Within r2SCAN+D3(BJ)-ATM, Sc₂TaBC [C2, No. 5] is found to have a calculated bandgap of 0.00 eV. Within DFT-HSE06, a (110)-oriented Ta₅VMo₄ surface [P4/mmm, No. 123] (4.5 Å thick film) is found to have a calculated bandgap of 0.00 eV.